crystal & symmetry & experiment & theory & shear modulus [GPa] & Young's modulus (Y) [GPa] & Poisson coefficient & D$_{calc}$ [g/cm^3] & bulk modulus B [GPa] & universal elastic anisotropy index \\
\hline
Pd5AlSi & P4/mmm & - & r2SCAN & 67.4 & 180 & 0.33 & 9.40 & 181 & 0.42 \\
PbCu3V2O8Cl2 & Ibam & density = 4.97 g/cm³ (leningradite, single crystal, calculated from X-ray cell) & r2SCAN & 37.3 & 98.7 & 0.32 & 5.03 & 91.1 & 0.32 \\
PtRu$_3$ & #187 & - & r2SCAN & 149 & 385 & 0.30 & 14.8 & 314 & 0.28 \\
YSc3P4 & Cmmm & - & r2SCAN & 67.5 & 165 & 0.22 & 3.64 & 98.3 & 0.31 \\
B$_4$Ti$_3$W & #6 & - & r2SCAN & 212 & 497 & 0.17 & 7.40 & 252 & 0.08 \\
La$_3$O$_7$Ti$_2$ & #69 & - & r²SCAN+U & 44.7 & 123 & 0.38 & 6.47 & 167 & 4.1 \\
Ti3Ni4In & P4/mmm & - & r2SCAN & 48.4 & 132 & 0.36 & 7.43 & 162 & 0.37 \\
C$_{22}$H$_{24}$O$_{16}$Pr$_2$ & #2 & - & r²SCAN+rVV10 & 8.0 & 21.3 & 0.33 & 2.12 & 17.5 & 10 \\